First-principles data

formula & symmetry & case & method & remark & calculated band gap [eV] & observed \\
\hline
Ga2Al2As3Sb & R3m & - & GW (G₀W₀@HSE06) & - & 1.24 & - \\
rhombohedral Sn$_2$MgPb$_2$Se$_5$ & R$\bar{3}$m & lattice parameters set to Pb$_2$MgSn$_2$S$_5$ values & DFT-HSE06 & - & 0.00 & - \\
hexagonal TiPo & P6$_3$/mmc & - & DFT-HSE06 & - & 0.00 & - \\
orthorhombic Pt$_4$ZrHfSc$_2$La$_2$ & C222 & strained +4.5% in shear between [100] and [001] & DFT (LDA) & - & 0.00 & - \\
cubic Al$_4$CoFeO$_8$ & F$\bar{4}$3m & - & PBEsol+DMFT & not the ground state & 4.37 & - \\
orthorhombic BiIn$_2$Au$_3$Co$_2$ & Pmm2 & under an applied pressure of 4 GPa & DFT-r2SCAN & - & 0.00 & - \\
L12 Pt3Sn & Pm-3m & +1.8% shear strain between [110] and [001] & HISS & - & 0.00 & - \\
trigonal Zn$_5$HgSe$_2$Te$_4$ & P3m1 & - & DFT-HSE06 & - & 0.76 & - \\
tetragonal Al$_2$PSb & I$\bar{4}$2d & - & M06-2X & - & 3.69 & - \\
hexagonal LaCsTe$_2$ & P6$_3$/mmc & - & PBEsol+SOC & - & 1.31 & - \\
cubic SnOsTaLi & F$\bar{4}$3m & - & DFT (LDA) & - & 0.55 & - \\
Rh2ZnPdBi8 & Cmmm & - & DFT-PBEsol & - & 0.00 & - \\
ScTa2Ga4 & I4/mmm & +1.5% biaxial strain in the (001) plane, other dimensions held & mBEEF & - & 0.00 & - \\
tetragonal Ti$_3$HfN$_2$ & P4mm & uniaxially strained by +1.5% along [001] & DFT-r2SCAN & - & 0.00 & - \\
CdAsP & C2 & at 2 GPa & DFT (LDA) & - & 0.00 & - \\
monoclinic ZrSc$_4$S & C2/c & under an applied pressure of 1 GPa & DFT-r2SCAN & - & 0.00 & - \\
rhombohedral InScTe$_2$ & R$\bar{3}$m & - & DFT-HSE06 & - & 0.00 & - \\
hexagonal TaNaO$_2$ & P6$_3$/mmc & - & DFT-PBEsol & - & 1.35 & - \\
triclinic C$_{16}$H$_{12}$O$_2$Se$_9$ & P$\bar{1}$ & - & HSE06+D3(BJ) & - & 1.94 & - \\
monoclinic NaHO & - & - & DFT (LDA) & - & 3.18 & - \\
BaSrIrMg & R3m & +1.2% biaxial strain in the (0001) plane & DFT-PBEsol & - & 0.00 & - \\
tetragonal Zn$_7$MgSe$_8$ & I$\bar{4}$2m & - & PBE0-1/3 & - & 3.70 & - \\
TaNiPt & C2/m & +2% biaxial strain in the (001) plane & DFT-PBEsol & - & 0.00 & - \\
ThSi2-type YSi$_2$ & - & biaxially strained by +3.6% in the (001) plane, cell otherwise fixed & DFT-HSE06 & - & 0.00 & unstrained YSi2 (phase not stated): band gap 0 eV (metallic, no gap) \\